PdAl4Si (palladium aluminum silicide) in #166 by r²SCAN => bulk modulus 99 GPa
KSn(C2O4)F in #14 by r2SCAN+rVV10 => bulk modulus 21 GPa